Sn2SeS (Pm); LAK (remark: doubtful: it includes the strain energy of another functional's geometry); ΔE_mix vs. P21/m SnS and P21/m SnSe 5.23 meV/atom